First-principles data

Q: What does PBE give for Ge5HfN8 [Pm]?
A: The average electron effective mass is 0.23 m_e.

Q: What does GW (G0W0 from PBEsol) give for trigonal ordered In0.5Ga0.25Al0.25N [P3m1] (biaxially strained by -0.5% in the (0001) plane)?
A: The calculated band gap is 1.10 eV.